At the PBEsol ΔSCF on r²SCAN+rVV10 geometries level, a C atom (in C12H15Hf; bonded to 3 H and C; one of 2 alike) of the adsorbed product of the step O-Hf(MeCp)2(OMe)* → O-HfH(MeCp)2* + H2C=O (earlier: Hf(MeCp)2Me(OMe) binds at O-H and loses Me as CH4) on SiO2(101) (α-cristobalite, single SiOH: 4.9 nm⁻²) (0.61 nm⁻² coverage) (remark: not checked against measurements; the product may have lower forms) shows a core-level C 1s binding-energy shift (relative to C bonded to 3 H and C in gaseous Hf(MeCp)2Me(OMe)) of 0.13 eV.
According to RPBE ΔSCF on r²SCAN+rVV10 geometries, a C atom (in CH3O3S; bonded to 3 H and S) of reacted MeSO3H (split into CH3O3S (on Ru) and H (on O)) on Ru(0001), with a quarter layer of O in hcp hollows (2×2) (coverage 0.99 per nm²) (remark: not checked against measurements; other products may be lower; the hole is probably overscreened in this small cell) has a core-level C 1s binding-energy shift (relative to C bonded to 3 H and S in gaseous MeSO3H, after adding the adsorbate-free surface's work function) of -0.58 eV.
At the PBEsol ΔSCF on r²SCAN+rVV10 geometries level, a C atom (bonded to 3 H and N; one of 4 alike) of intact adsorbed SiMe2(NMe2)2 on bare (0001) surface of α-Al2O3 (0.73 nm⁻² coverage) (remark: not checked against measurements; at best metastable, as a reacted form is lower) shows a core-level C 1s binding-energy shift (relative to C bonded to 3 H and N in gaseous SiMe2(NMe2)2) of 0.37 eV.